Simulation summary

Cs₃CuTiS₄ (C2, No. 5), temperature: 300
functional: Boltzmann equation in r²SCAN
lattice thermal conductivity (κxx + κyy + κzz)/3 at 300 K (r2SCAN, BTE): 0.44 W/(m·K)